Task: estimate the a mean-field microkinetic model on optB88-vdW//rev-vdW-DF2 (worse than guessing on published processes) result for thermal ALD of NiSi2 on Si-terminated NiSi2(111) from Ni(tmeda)Cl2, then SiHCl3, then H2 (doses: 10 Pa for 2 s then 100 Pa for 10 s then 100 Pa for 10 s, with 5 s purges, tmeda: tetramethylethylenediamine) (remark: this model missed its lab check; growth from the precursor alone may be false; the model has no sink for the precursor's carbon, so any that stays limits growth; some by-products' volatility is assumed; saturation is unsure, as dense layers rebuild the surface; no growth of NiSi2; that may be false, as this functional puts deposition too far uphill; not yet steady).
Answer: net Ni growth per cycle (100 °C) 0.00 atoms/nm² and net Si growth per cycle (100 °C) 0.00 atoms/nm²

Q: What does a mean-field microkinetic model on RPBE//rev-vdW-DF2 (worse than guessing on published processes) give for thermal ALD of Ni2Si on Ni-terminated δ-Ni2Si(100) (axes b < a < c) from Ni(iPr-dad)2, then SiH3CH3 (doses: 10 Pa for 2 s then 100 Pa for 10 s, with 5 s purges, iPr-dad: 1,4-diisopropyl-1,4-diazabutadiene) (remark: this model missed its lab check; growth from the precursor alone may be false; the model has no sink for the precursor's carbon, so any that stays limits growth; saturation is unsure, as dense layers rebuild the surface; no growth of Ni2Si; that may be false, as this functional puts deposition too far uphill)?
A: The net Ni growth per cycle (100 °C) is 0.00 atoms/nm², the net Si growth per cycle (100 °C) is 0.00 atoms/nm², the net Ni growth per cycle (200 °C) is 0.00 atoms/nm² and the net Si growth per cycle (200 °C) is 0.00 atoms/nm².

Q: What does a mean-field microkinetic model on RPBE//rev-vdW-DF2 (worse than guessing on published processes) give for the Ni(tmeda)Cl2/purge/SiH3N(CH3)2/purge thermal ALD cycle for NiSi on NiSi(111) (Ni/Si termination) (doses: 10 Pa for 2 s then 100 Pa for 10 s, with 5 s purges, tmeda: tetramethylethylenediamine) (remark: this model missed its lab check; growth from the precursor alone may be false; the model has no sink for the precursor's carbon, so any that stays limits growth; some by-products' volatility is assumed; the precursor may be bound too weakly, as this method favours another spin; no growth of NiSi; that may be false, as this functional puts deposition too far uphill)?
A: The net Ni growth per cycle (100 °C) is 0.00 atoms/nm² and the net Si growth per cycle (100 °C) is 0.00 atoms/nm².